DFT results

Formula, Case, Method, Remark, "Transition-state energy relative to that on the clean surface, both referenced to the gas phase [eV]"
MoCl5* → MoCl4* + Cl* on Mo(110) already carrying 10.7 × 10¹⁴ H adatoms/cm², 1.12 nm² of surface per periodic cell, r²SCAN+rVV10//rev-vdW-DF2, "the same calculation in rev-vdW-DF2 missed its lab check on clean surfaces' barriers; the saddle has no imaginary mode on a rigid slab; the layer rearranges into a higher form than its reference, and a lower one may exist; the clean surface's value is doubtful", 1.68
reaction Ru(EtCp)2* → Ru(cyclo[C(CHCH3)CHCHCHCH])(EtCp)* + H* on Ru(0001) precovered with 5.0 O per nm², 1.59 nm² of surface per periodic cell, RPBE//rev-vdW-DF2, "the barrier may be too high, as the path starts above the reactants' lowest state", 0.38
reaction Rh(acac)(CO)2* → Rh(CO)2* + acac* on Rh(111) precovered with 10.2 Si per nm², "1.57 nm² cell, acac: acetylacetonate", rev-vdW-DF2, this method missed its lab check on clean surfaces' barriers; it binds differently on the clean surface, -0.40
reaction Ir(MeCp)(chd)* → Ir(chd)* + (MeCp)* on Ir(111) precovered with 3.7 NH per nm², "1.61 nm² cell, chd: 1,3-cyclohexadiene", rev-vdW-DF2, this method missed its lab check on clean surfaces' barriers; the search may have missed a lower arrangement of the layer; the clean surface's value is doubtful; DFT didn't follow the whole path; it binds differently on the clean surface, 0.97